Computed values

| Formula | System | Theory | Maximum Hirshfeld Nα − Nβ on one F atom | Hirshfeld spin on the isopropoxo ligand |
|---|---|---|---|---|
| gaseous NbF4(OiPr)⁻ | doublet, anion of: tetrafluoro(isopropoxo)niobium | ωB97X-D3(BJ) | 0.06 | 0.06 |